formula & symmetry & system & functional & remark & result \\
\hline
Zr₃GeO₈ & No. 121 & - & WC & - & mh* (harmonic average over directions) 1.918 m_e \\
ordered In₀.₁Ga₀.₁Al₀.₈As₀.₄P₀.₆ & No. 6 & +0.75% biaxial strain in the (001) plane & GLLB-SC & - & mh* (harmonic average over directions) 0.320 m_e \\
C₁₈H₄F₄N₄Te₄ & No. 2 & - & r2SCAN+D4 & - & mh* (harmonic average over directions) 2.026 m_e \\
C₂₂H₁₀Cl₄N₂ & No. 2 & at 4 GPa & r2SCAN+rVV10 & doubtful & mh* (harmonic average over directions) 1.381 m_e \\
O3-type sodium cobalt oxide & - & +1% uniaxial strain along [1-100] & GLLB-SC & doubtful & mh* (harmonic average over directions) 3.985 m_e \\
ordered InGaTe₁.₅Se₁.₅ & No. 8 & - & r2SCAN+D3(BJ) & - & mh* (harmonic average over directions) 0.451 m_e \\
GeSiCSn & No. 24 & +2% uniaxial strain along [010], other dimensions held & DFT-r2SCAN & - & mh* (harmonic average over directions) 0.467 m_e; energy relative to the unstrained structure 4.014 meV atom⁻¹; tension-positive uniaxial stress 3.674 GPa \\
ordered Sr₂AsCl₀.₅Br₀.₅ & No. 2 & at 6 GPa & DFT-r2SCAN & - & mh* (harmonic average over directions) 0.295 m_e \\
Hf₂ZrGeO₈ & No. 65 & - & DFT-r2SCAN & - & mh* (harmonic average over directions) 2.021 m_e; modulus of rigidity (Hill average) 114.9 GPa; isotropic Young's modulus in the Voigt–Reuss–Hill (VRH) scheme 295.5 GPa; ν_VRH 0.286; polycrystalline P-wave velocity 7.079 km s⁻¹ \\
Ge₂H₈N₂ & No. 14 & at 2 GPa & HSE06+D3 & doubtful: two programs disagree under rVV10 & mh* (harmonic average over directions) 2.402 m_e \\
SnPb₅SeTe₅ & No. 6 & - & DFT-r2SCAN & doubtful & mh* (harmonic average over directions) 0.110 m_e \\
Y₆WS₁₂ & No. 148 & -0.8% biaxial strain in the (0001) plane & GLLB-SC & - & mh* (harmonic average over directions) 0.673 m_e \\
ordered MgSe₀.₁₂₅Te₀.₈₇₅ & No. 42 & - & TASK & - & mh* (harmonic average over directions) 0.808 m_e \\
ordered Sn₀.₂₅Ge₀.₇₅Se₀.₇₅Te₀.₂₅ & No. 6 & +2.4% biaxial strain in the (001) plane, other dimensions held & rev-vdW-DF2 & - & mh* (harmonic average over directions) 0.437 m_e; energy relative to the unstrained structure 6.570 meV atom⁻¹; average in-plane stress (σxx + σyy)/2 (tensile > 0) 1.674 GPa \\
cubic tungstic oxide & - & at 20 GPa & DFT-r2SCAN & doubtful & mh* (harmonic average over directions) 1.566 m_e \\
ZrSnSe₂S₂ & No. 81 & - & DFT-r2SCAN & - & mh* (harmonic average over directions) 1.501 m_e \\
Ag3GeF7 & R3m & - & TASK & doubtful & mh* (harmonic average over directions) 4.166 m_e \\
AgBC₄PN₃ & No. 160 & +1.2% uniaxial strain along [11-20] & DFT-r2SCAN & doubtful & mh* (harmonic average over directions) 2.208 m_e \\
InSbS3 & P3m1 & - & r2SCAN+D3(BJ) & - & mh* (harmonic average over directions) 0.773 m_e \\
Ga2Al2PAs3 & P3m1 & -1% uniaxial strain along [0001] & SCAN & - & mh* (harmonic average over directions) 0.224 m_e; energy relative to the unstrained structure 1.559 meV atom⁻¹; tension-positive uniaxial stress -1.612 GPa \\
Cs₂CaMg₂Te₄ & No. 12 & - & DFT-r2SCAN & doubtful & mh* (harmonic average over directions) 0.898 m_e \\
CaZrO3 & P4/mbm & - & TASK & doubtful & mh* (harmonic average over directions) 0.783 m_e \\
KLiCrO₄ & No. 82 & +2% biaxial strain in the (001) plane, other dimensions held & r2SCAN+rVV10 & doubtful & mh* (harmonic average over directions) 6.203 m_e \\
Ni2In-type barium difluoride & - & - & DFT-PBEsol & - & mh* (harmonic average over directions) 2.214 m_e; median photon energy of the optical transitions 12.43 eV \\
C₂₂H₁₂S₄ & No. 2 & at 1 GPa & MS0 & doubtful & mh* (harmonic average over directions) 3.637 m_e \\
Ag₂VPO₆ & No. 12 & +1% biaxial strain in the (100) plane & DFT-r2SCAN & doubtful & mh* (harmonic average over directions) 4.081 m_e \\
C₆H₅FN₂ & No. 2 & at 1.5 GPa & HSE06+D3(BJ) & doubtful & mh* (harmonic average over directions) 3.946 m_e \\
ScAgTeSe & P2/m & - & DFT-r2SCAN & - & mh* (harmonic average over directions) 0.201 m_e \\
ordered GaP₀.₈₇₅Sb₀.₁₂₅ & No. 121 & -0.8% biaxial strain in the (001) plane & DFT-r2SCAN & - & mh* (harmonic average over directions) 0.219 m_e; energy relative to the unstrained structure 1.279 meV atom⁻¹; average in-plane stress (σxx + σyy)/2 (tensile > 0) -1.132 GPa \\
ordered CuGa₀.₅Al₀.₅SSe & No. 5 & - & DFT-PBEsol & - & mh* (harmonic average over directions) 0.374 m_e \\
Ga₇P₃As₃Sb & No. 44 & - & AM05 & - & mh* (harmonic average over directions) 0.138 m_e \\
B₂Al₄As₅P & No. 156 & - & WC & doubtful: the gap is so narrow that the bands may be inverted & mh* (harmonic average over directions) 0.229 m_e \\